First-principles data

| Formula | Space group | Case | Method | Remark | Substitution energy [eV] |
|---|---|---|---|---|---|
| CdSbP | C2 | Sn_{Sb}, 1-in-8 replacement | r2SCAN+SOC | doubtful: it includes the strain energy of another functional's geometry | 0.78 |
| Cs3TeO3F3 | R3 | S_{O}, 1-in-9 replacement | r2SCAN+D3(BJ)-ATM | doubtful: it includes the strain energy of another functional's geometry | 1.90 |
| RhSi3As2 | P1 | Ni substituting for Rh (site 1 of 2), 1 in 6 | GGA-PBEsol | - | 1.29 |
| Pd5SnSi | P4/mmm | Ge substituting for Si, 1 in 4 | r2SCAN+SOC | doubtful: it includes the strain energy of another functional's geometry | 0.65 |